Crystal  Space group  Functional  Remark  Incompressibility [GPa]
BaCoSiO6  #149  HSE  not the ground state  116
Ti2WAl  #123  GGA-PBEsol  -  154